We ran HSE06 ΔSCF on r²SCAN geometries on Zr_La-Al_La in A-lanthana (charge +1, atom: O with 1 Al at 1.80 Å, 1 Zr at 2.14 Å and 2 La at 2.47 Å, 1.8 Å from the defect) (remark: such values missed their lab check) and found that its O 1s core-level shift relative to the same site in the perfect crystal is 0.93 eV and its O 1s core-level binding energy shift relative to the average over O sites in the perfect crystal is 1.06 eV.

When Ti_Hf-Mg_Hf in monoclinic hafnia (charge -2, atom: O with 1 Ti at 1.80 Å, 1 Mg at 2.09 Å and 1 Hf at 2.14 Å, 1.8 Å from the defect) is calculated with HSE06 ΔSCF on r²SCAN geometries (remark: such values missed their lab check), the O 1s core-level shift relative to the same site in the perfect crystal is -0.51 eV and the O 1s core-level binding energy shift relative to the average over O sites in the perfect crystal is -0.77 eV.

We ran r²SCAN ΔSCF on r²SCAN+rVV10 geometries on an O atom (bonded to C, and to Ti of the surface) of intact adsorbed Mo(CO)6 on bare C54-TiSi2(001) (coverage 0.64 per nm²) (remark: not checked against measurements; the thin slab distorts; the surface is metastable, as it has a lower form; at best metastable, as a reacted form is lower) and found that its O 1s XPS chemical shift (work function of the adsorbate-free surface added) from O bound to C in gas-phase molybdenum hexacarbonyl is -3.65 eV, its initial-state part of the O 1s shift (relative to O bonded to C in gaseous hexacarbonylmolybdenum, after adding the adsorbate-free surface's work function) is -1.06 eV and its final-state (screening) part of the O 1s shift (relative to O bonded to C in gaseous hexacarbonylmolybdenum, after adding the adsorbate-free surface's work function) is -2.59 eV.

We ran r²SCAN ΔSCF on HSE06 geometries on an O atom (bonded to 1 Ge at 1.77 Å and 2 Hf at 2.24 to 2.40 Å; 3.7 Å from the defect's centre; 0.8 Å into the amorphous HfO2 from the interface) at a Ge dangling bond (backed by three Ge) with added F (charge 0; at the interface) in a stack of Ge(001)–HfO₂ interface (remark: atoms' shifts narrowly missed their lab check; one small model of the interface) and found that its O 1s core-level shift relative to the same atom in the defect-free structure is -0.09 eV.

When an O atom (bonded to 3 In at 2.04 to 2.11 Å; 2.9 Å from the defect's centre; 3.2 Å into the amorphous In2O3 from the interface) at an In vacancy with added 3 H (charge 0; 3.4 Å into the amorphous In2O3 from the interface) in a stack of amorphous HfO2 on amorphous In2O3 is calculated with HSE06 ΔSCF (remark: atoms' shifts narrowly missed their lab check; one small model of the interface; includes a wider rearrangement of the stack), the ΔBE(O 1s) vs. the interior mean of defect-free amorphous In₂O₃ is -0.37 eV.

We ran r²SCAN ΔSCF on an O atom (neighbours Zn at 1.94 Å (which has 4 O), Zn at 1.98 Å (4 O), Zn at 2.01 Å (4 O), Zn at 2.17 Å (5 O); 2.06 Å from the defect) at an O vacancy (charge +2; the missing O was bonded to 4 Zn; nearest metals Zn at 1.9 Å, Zn at 2.0 Å, Zn at 2.2 Å, Zn at 2.5 Å and Zn at 3.4 Å) in a-In–Ga–Zn–O with cation ratio In:Ga:Zn = 1:1:4 (remark: not checked against measurements; a learned potential made the glass; includes a lasting rearrangement of the glass; without the cell's charged background, about 0.2 eV higher per unit of positive charge) and found that its O 1s core-level binding energy shift relative to the O average in the defect-free film is -0.02 eV.

When an O atom (of a hydroxyl; neighbours Ga at 1.96 Å (which has 6 O), Zn at 2.01 Å (4 O), Ga at 2.13 Å (5 O); H at 0.983 Å; 0.98 Å from the defect) at interstitial H (charge -1; as a hydroxyl; nearest metals Zn at 2.4 Å, Ga at 2.4 Å, Ga at 2.4 Å, Ga at 2.5 Å and Ga at 2.7 Å) in amorphous In-Ga-Zn oxide (In:Ga:Zn = 1:4:1) is calculated with LAK ΔSCF on r²SCAN geometries (remark: a learned potential made the glass; metals trap two of the electrons, and in HSE06 such forms are almost never as stable as charge +1; includes a lasting rearrangement of the glass; without the cell's charged background, about 0.2 eV higher per unit of positive charge), the O 1s core-level binding energy shift relative to the O average in the defect-free film is 0.86 eV.

When an added O atom (bonded to 1 Si at 1.62 Å and 2 Hf at 2.04 to 2.29 Å; 1.1 Å into the amorphous HfO2 from the interface) at interstitial O (charge -2; 1.1 Å into the amorphous HfO2 from the interface) in a stack of amorphous HfO2 on amorphous SiO2 is calculated with HSE06 ΔSCF (remark: atoms' shifts narrowly missed their lab check; one small model of the interface), the ΔBE(O 1s) vs. the interior mean of defect-free amorphous HfO₂ is -0.48 eV.

We ran r²SCAN ΔSCF on an O atom (of a hydroxyl; neighbours Zn at 1.94 Å (which has 4 O), Zn at 2.01 Å (4 O), Zn at 2.10 Å (4 O); H at 0.994 Å; 0.99 Å from the defect) at interstitial H (charge +1; as a hydroxyl; nearest metals Zn at 2.5 Å, Ga at 2.5 Å, Zn at 2.5 Å, Zn at 2.6 Å and Zn at 2.7 Å) in amorphous Ga-Zn oxide (Ga:Zn = 1:5) (remark: a learned potential made the glass; without the cell's charged background, about 0.2 eV higher per unit of positive charge) and found that its O 1s core-level binding energy shift relative to the O average in the defect-free film is 1.08 eV.

We ran HSE06 ΔSCF on r²SCAN geometries on Va_Ga-Hf_Ga in monoclinic gallium(III) oxide (charge -2, on the Ga site with 4 O at 1.84 to 1.87 Å, atom: O with 2 Ga at 1.95 to 1.96 Å and 1 Hf at 2.04 Å, 2.0 Å from the defect) (remark: such values missed their lab check) and found that its O 1s core-level shift relative to the same site in the perfect crystal is -1.17 eV and its O 1s core-level binding energy shift relative to the average over O sites in the perfect crystal is -1.40 eV.

We ran HSE06 ΔSCF on an O atom (bonded to 2 Zr at 2.11 to 2.41 Å and 2 Hf at 2.16 to 2.27 Å; 2.2 Å from the defect's centre; 5.1 Å into the orthorhombic Hf0.5Zr0.5O2 from the interface) at an O vacancy (charge +2; 5.9 Å into the orthorhombic Hf0.5Zr0.5O2 from the interface) in a stack of orthorhombic Hf0.5Zr0.5O2(100) on amorphous SiO2 (remark: atoms' shifts narrowly missed their lab check; one small model of the interface; the alloy is an ordered stand-in) and found that its O 1s core-level shift relative to the same atom in the defect-free structure is 0.59 eV.

When an O atom (neighbours Ga at 1.78 Å (which has 4 O), Zn at 1.95 Å (5 O), Zn at 1.97 Å (4 O); 3.54 Å from the defect) at an O vacancy (charge 0; the missing O was bonded to 3 Ga and 1 Zn; nearest metals Ga at 1.6 Å, Ga at 1.8 Å, Ga at 2.1 Å, Zn at 2.7 Å and Ga at 3.5 Å) in amorphous Ga-Zn oxide (Ga:Zn = 5:1) is calculated with r²SCAN ΔSCF (remark: not checked against measurements; a learned potential made the glass), the O 1s core-level binding energy shift relative to the O average in the defect-free film is -0.86 eV.

We ran HSE06 ΔSCF on an O atom (bonded to 2 Si at 1.60 Å with an angle of 122°; 4.0 Å from the defect's centre; 2.6 Å into the amorphous SiO2 from the interface) at a Si dangling bond (backed by three Si, a centre of the Pb family) with N in place of the Si (charge 0; 1.2 Å into the Si0.75Ge0.25 from the interface) in a stack of SiO₂ on Si₀.₇₅Ge₀.₂₅(110) biaxially strained to the Si lattice constant (remark: atoms' shifts narrowly missed their lab check; one small model of the interface) and found that its O 1s core-level shift relative to the same atom in the defect-free structure is -0.12 eV.

When an O atom (bonded to C, and to Cu of the surface) of intact adsorbed HCOOH on clean Cu(100) surface (surface coverage 0.99 nm⁻²) is calculated with r²SCAN ΔSCF on r²SCAN+rVV10 geometries (remark: not checked against measurements), the ΔBE(O 1s) vs. O bonded to C in HCOOH(g) (adsorbate-free surface work function Φ added) is -1.88 eV, the O 1s BE shift, initial-state part (adsorbate-free surface WF added, reference: O bonded to C in gas-phase HCOOH) is 1.52 eV and the O 1s BE shift due to final-state effects, referenced to O bound to C in HCOOH vapor (WF of the adsorbate-free surface added to the BE) is -3.40 eV.

When an O atom (bonded to 2 Al at 1.76 Å and 1 Ga at 2.27 Å; 2.1 Å from the defect's centre; 0.9 Å into the amorphous Al2O3 from the interface) at an O vacancy (charge +2; 1.0 Å into the amorphous Al2O3 from the interface) in a stack of non-crystalline Al₂O₃ on the (-201) plane of beta-phase Ga₂O₃ is calculated with HSE06 ΔSCF (remark: atoms' shifts narrowly missed their lab check; one small model of the interface; the glass has partly ordered; includes this model's interface dipole), the ΔBE of the O 1s level relative to the mean β-Ga₂O₃ line without the defect is 0.61 eV.

When La_Zr-Ga_Hf in ordered Hf₀.₅Zr₀.₅O₂ (Pc) (polar orthorhombic phase, Hf and Zr in alternate (001) planes, charge -2, atom: O with 1 Ga at 1.88 Å, 1 Zr at 2.05 Å and 1 La at 2.27 Å, 1.9 Å from the defect) is calculated with r²SCAN ΔSCF (remark: such values missed their lab check), the O 1s core-level shift relative to the same site in the perfect crystal is -0.62 eV, the O 1s core-level binding energy shift relative to the average over O sites in the perfect crystal is -0.84 eV, the initial-state term of ΔEB(O 1s) (defective minus perfect crystal, same site) is -0.62 eV and the final-state contribution to the O 1s core-level shift relative to the same site in the perfect crystal is 0.00 eV.

We ran LAK ΔSCF on r²SCAN geometries on an O atom (bonded to 2 Zr at 1.98 to 2.39 Å and 1 Ti at 1.99 Å; 2.7 Å from the defect's centre; 2.1 Å into the monoclinic ZrO2(010) from the electrode's outer plane) at Cl on N's site (in the electrode's outer plane) in a stack of monoclinic ZrO2(010) between TiN(001) electrodes with 5.5 more O per nm² (remark: atoms' shifts narrowly missed their lab check; one small model of the interface) and found that its O 1s core-level shift relative to the same atom in the defect-free structure is -0.22 eV.

When an O atom (bonded to 3 Al at 1.77 to 1.80 Å; 2.2 Å from the defect's centre; 2.7 Å into the amorphous Al2O3 from the interface) at an O vacancy (charge +2; 1.7 Å into the amorphous Al2O3 from the interface) in a stack of Al₂O₃-covered, cation-terminated In₀.₅Ga₀.₅As(001) is calculated with r²SCAN ΔSCF on HSE06 geometries (remark: atoms' shifts narrowly missed their lab check; one small model of the interface; the alloy is an ordered stand-in), the ΔBE(O 1s) vs. the interior mean of defect-free amorphous Al₂O₃ is 1.30 eV.

We ran HSE06 ΔSCF on r²SCAN geometries on Be on B's site next to O on N's site in h-BN (P63/mmc) (at the measured lattice, charge 0, atom: O with 2 B at 1.44 Å and 1 Be at 1.58 Å, part of the defect) (remark: such values missed their lab check) and found that its O 1s BE shift referenced to the oxygen-on-nitrogen defect with charge +1 is -2.07 eV.

When an O atom (bonded to H and O) of intact adsorbed H2O2 on bare Si0.5Ge0.5(100), with buckled dimers (p(2×2)) (coverage 0.82 per nm²) is calculated with HSE06 ΔSCF on r²SCAN+rVV10 geometries (remark: not checked against measurements; one random arrangement of the alloy; at best metastable, as a reacted form is lower; less sure, as electrons probably drifted into a level that the hole pulls down), the shift in oxygen 1s binding energy from that of oxygen bonded to hydrogen and oxygen in H₂O₂ vapor is -3.16 eV.

When an O atom (bonded to 1 P at 1.63 Å and 1 Si at 1.64 Å with an angle of 135°; bonded to the added P; 5.6 Å into the amorphous SiO2 from the other interface) at a Si dangling bond (backed by three O) with P in place of the Si (charge 0; 5.9 Å into the amorphous SiO2 from the interface) in a stack of nitrided SiO2 on Si(001) is calculated with HSE06 ΔSCF (remark: atoms' shifts narrowly missed their lab check; one small model of the interface), the O 1s core-level shift relative to the same atom in the defect-free structure is -0.01 eV.

We ran r²SCAN ΔSCF on Ag on Zn's site next to Sn on Zn's site in wurtzite ZnO (P63mc) (charge +1, atom: O with 2 Zn at 1.94 Å, 1 Sn at 2.11 Å and 1 Ag at 2.28 Å, 2.1 Å from the defect) (remark: such values missed their lab check) and found that its ΔEB(O 1s) relative to the perfect crystal is 0.20 eV, its initial-state contribution to the O 1s core-level shift relative to the perfect crystal is 0.38 eV and its ΔEB(O 1s) due to final-state effects (vs. the pristine host) is -0.18 eV.

We ran HSE06 ΔSCF on an O atom (bonded to 3 Si at 1.77 to 1.93 Å; 2.6 Å from the defect's centre; 0.6 Å into the Si from the interface) at interstitial H (charge +1; 0.1 Å into the Si from the interface) in a stack of Si(001)–Si₄O₅N₂ interface (remark: atoms' shifts narrowly missed their lab check; one small model of the interface; includes a wider rearrangement of the stack; atoms move off their sites; includes this model's interface dipole) and found that its ΔBE(O 1s) vs. the interior mean of defect-free amorphous Si₄O₅N₂ is 1.17 eV.

When an O atom (in C6H5CoO; bonded to C) of the adsorbed product of the step CoCp(CO)2 → Co(C5H5)(CO)* + CO* on clean Al(111) surface (surface coverage 0.91 nm⁻²) is calculated with PBEsol ΔSCF on r²SCAN+rVV10 geometries (remark: not checked against measurements; the product may have lower forms), the ΔEB(O 1s) + Φ(adsorbate-free surface), relative to gaseous (C5H5)Co(CO)2, O bonded to C is -2.52 eV.

We ran HSE06 ΔSCF on an O atom (bonded to 1 H at 0.98 Å and 2 Hf at 2.11 to 2.18 Å; bonded to the added H; 5.2 Å into the amorphous HfO2 from the interface) at interstitial H (charge +1; 5.7 Å into the amorphous HfO2 from the interface) in a stack of all-amorphous HfO₂-on-InGa₃Zn₂O₈ stack (remark: atoms' shifts narrowly missed their lab check; one small model of the interface; includes a wider rearrangement of the stack) and found that its O 1s core-level shift relative to the same atom in the defect-free structure is 1.72 eV.

We ran r²SCAN ΔSCF on an O atom (neighbours Ga at 1.88 Å (which has 4 O), In at 2.09 Å (6 O), In at 2.21 Å (4 O); 2.35 Å from the defect) at an O vacancy with one H 2.1 Å away (charge -1; as H on metal; the missing O was bonded to 1 In and 2 Ga; the metals nearest to the vacant site are Ga at 1.4 Å, In at 1.7 Å, Ga at 2.5 Å, Ga at 3.4 Å and Ga at 3.4 Å) in amorphous In-Ga oxide (In:Ga = 1:1) (remark: not checked against measurements; a learned potential made the glass; the structure isn't a minimum in HSE06; metals trap two of the electrons, and in HSE06 such forms are almost never as stable as charge +1; without the cell's charged background, about 0.2 eV higher per unit of positive charge) and found that its O 1s core-level binding energy shift relative to the O average in the defect-free film is -0.92 eV.

We ran PBEsol ΔSCF on HSE06 geometries on an added O atom (bonded to 2 Ga at 1.91 to 1.92 Å, 1 In at 2.10 Å and 1 Zn at 2.11 Å; 4.4 Å into the amorphous InGaZnO4 from the interface) at interstitial O (charge -2; 4.4 Å into the amorphous InGaZnO4 from the interface) in a stack of amorphous SiO2 on amorphous InGaZnO4 (remark: atoms' shifts narrowly missed their lab check; one small model of the interface; atoms move off their sites; not converged with the cell's size) and found that its ΔBE(O 1s) vs. the interior mean of defect-free amorphous InGaZnO₄ is -0.55 eV and its initial-state part of ΔEB(O 1s) w.r.t. the mean EB of interior sites in amorphous InGaZnO₄ with the defect absent is -0.76 eV.

When an O atom (bonded to 2 Si at 1.60 to 1.68 Å with an angle of 146°; 2.5 Å from the defect's centre; at the Si/SiO2 interface at the channel's upper face) at interstitial H (charge +1; 0.9 Å into the Si from the Si/SiO2 interface at the channel's upper face) in a stack of ZrO₂/SiO₂ gate stack on Si(001) is calculated with PBEsol ΔSCF on HSE06 geometries (remark: atoms' shifts narrowly missed their lab check; one small model of the interface; a final state kept from drawing electrons into an empty level), the O 1s core-level shift relative to the mean binding energy inside the defect-free amorphous SiO₂ on the channel's upper face is -0.14 eV, the O 1s shift, initial-state part, relative to the mean line inside the defect-free amorphous SiO₂ on the upper face of the channel is 0.86 eV and the screening contribution to the O 1s CLS vs. the mean line in defect-free amorphous SiO₂ on the upper face of the channel is -1.00 eV.

When an added O atom (bonded to 2 Al at 1.75 to 1.85 Å and 1 In at 2.16 Å; 1.8 Å into the amorphous Al2O3 from the interface) at interstitial O (charge -2; 1.8 Å into the amorphous Al2O3 from the interface) in a stack of all-amorphous Al₂O₃-on-InGaZnO₄ stack is calculated with PBEsol ΔSCF on HSE06 geometries (remark: atoms' shifts narrowly missed their lab check; one small model of the interface; includes a wider rearrangement of the stack; atoms move off their sites), the ΔBE(O 1s) vs. the interior mean of defect-free amorphous Al₂O₃ is -0.97 eV, the initial-state part of ΔEB(O 1s) w.r.t. the mean EB of interior sites in amorphous Al₂O₃ with the defect absent is -0.56 eV and the screening contribution to the O 1s binding-energy shift with respect to the average inside the a-Al₂O₃ without the defect is -0.41 eV.

We ran HSE06 ΔSCF on r²SCAN+rVV10 geometries on an O atom (in C9H21O3Ti; bonded to C and Ti; one of 3 alike) of the adsorbed product of the step O-H* + Ti(OiPr)4 → O-Ti(OiPr)3* + iPrOH on Ge(100)-(2×1), with one OH and one H on each dimer, and every OH on the same side of the row (coverage 0.78 per nm²) (remark: not checked against measurements; the product may have lower forms) and found that its O 1s binding energy shift referenced to the O bonded to C and Ti in gas-phase TTIP is -0.49 eV.

We ran HSE06 ΔSCF on r²SCAN geometries on an O atom (neighbours Ga at 2.04 Å (which has 5 O), In at 2.19 Å (4 O), In at 2.20 Å (4 O), In at 2.21 Å (5 O); 2.54 Å from the defect) at an O vacancy with one H 2.5 Å away (charge -1; as H on metal; the missing O was bonded to 4 In; the metals nearest to the vacant site are In at 1.9 Å, In at 2.0 Å, In at 2.0 Å, In at 2.4 Å and In at 3.7 Å) in a-In–Ga–Zn–O with cation ratio In:Ga:Zn = 4:1:1 (remark: not checked against measurements; a learned potential made the glass; the structure isn't a minimum in HSE06; it may ionize in a larger cell; metals trap two of the electrons, and in HSE06 such forms are almost never as stable as charge +1; includes a lasting rearrangement of the glass; without the cell's charged background, about 0.2 eV higher per unit of positive charge) and found that its O 1s core-level binding energy shift relative to the O average in the defect-free film is 0.17 eV.

When an O atom (bonded to 1 H at 1.00 Å, 1 Al at 1.84 Å and 1 Ga at 1.93 Å; bonded to the added H; 0.8 Å into the amorphous Al2O3 from the interface at the Ga face (0001) of GaN) at an O vacancy with added 2 H (charge +4; 1.7 Å into the amorphous Al2O3 from the interface at the Ga face (0001) of GaN) in a stack of Al2O3 on GaN(0001) is calculated with PBEsol ΔSCF on HSE06 geometries (remark: atoms' shifts narrowly missed their lab check; one small model of the interface; the glass has partly ordered; includes a wider rearrangement of the stack; the passivant doesn't stay bonded at the defect), the ΔBE(O 1s) vs. the interior mean of defect-free amorphous Al₂O₃ is 2.05 eV, the initial-state part of ΔEB(O 1s) w.r.t. the mean EB of interior sites in amorphous Al₂O₃ with the defect absent is 2.35 eV and the screening contribution to the O 1s binding-energy shift with respect to the average inside the a-Al₂O₃ without the defect is -0.30 eV.